crystal & space group & functional & result \\
\hline
Ag$_2$TiSiO$_5$ & P4/nmm & r2SCAN meta-GGA & elastic constant (C11) 199 GPa; elastic constant (C12) 97.0 GPa; elastic constant (C13) 92.5 GPa; elastic constant (C33) 166 GPa; elastic constant (C44) 8.2 GPa; elastic constant (C66) 49.1 GPa \\
RhPt$_6$Cu & C2/m & r2SCAN meta-GGA & states at Fermi level with spin-orbit coupling 1.27 per eV per atom; cohesive energy with spin-orbit coupling 5.06 eV/atom \\